Calculated properties

Task: estimate the DD-PBE0 on HSE06 geometries result for a Mg_{In}-Zn_{In} pair in bixbyite In2O3 (charge -1, spin 1/2, on the In site with 6 O at a mean 2.18 Å and the In site with 6 O at a mean 2.19 Å, about C1 symmetry, nucleus: O with 1 Zn at 2.10 Å, 1 Mg at 2.12 Å and 2 In at 2.14 to 2.20 Å, 2.87 Å from the atom with the most spin) (remark: this charge is never the stable one).
Answer: isotropic hyperfine parameter a for ¹⁷O -6.44 MHz, A_dip(¹⁷O) (A∥ = A_iso + 2A_dip) -6.89 MHz, ¹⁷O CQ -2.54 MHz and site spin magnetisation (Voronoi-cell integration) 0.039 electrons

Task: estimate the DFT-PBEsol result for the band of the Mo-O stretch of O bonded to Mo (one mode per cell) at the reacting site after the step O-H* + O-MoO2Cl* → (O)2MoO2* + HCl (earlier: MoO2Cl2 binds at O-H and loses Cl as HCl) on OH-covered monoclinic HfO2(-111) (2.3 terminal OH nm⁻², 2.3 bridging OH nm⁻²) (1.3 nm² surface cell) (remark: such values missed their lab check in r2SCAN+rVV10; other bonds also changed, which the equation doesn't show; the product may have lower forms).
Answer: harmonic frequency 997 cm-1

Task: estimate the LAK ΔSCF on r²SCAN geometries result for an O atom (neighbours Zn at 1.92 Å (which has 5 O), Zn at 1.94 Å (4 O), In at 2.15 Å (4 O); 3.05 Å from the defect) at an O vacancy holding one H (charge +1; as H on metal; the missing O was bonded to 3 In; nearest metals In at 1.7 Å, In at 2.0 Å, In at 3.3 Å, Zn at 3.5 Å and In at 3.6 Å) in amorphous In-Zn oxide (In:Zn = 2:1) (remark: not checked against measurements; a learned potential made the glass; includes a lasting rearrangement of the glass; without the cell's charged background, about 0.2 eV higher per unit of positive charge).
Answer: O 1s XPS binding energy shift vs. the mean over O atoms in the defect-free film -0.54 eV

Q: What does PBEsol ΔSCF on r²SCAN+rVV10 geometries give for a C atom (in a molecule with no bond to the surface; bonded to 3 H and C; one of 6 alike) of intact adsorbed Mo(NtBu)2(NMe2)2 on Si3N4(0001) (β phase, NH2: 6.0 nm⁻², NH: 6.0 nm⁻²) (areal coverage of 0.67 per square nanometer) (remark: its lab check passed, but had no case like this)?
A: The EB(C 1s) (adsorbate-free surface E_vac = 0, calibrated to one experimental line) is 289.45 eV.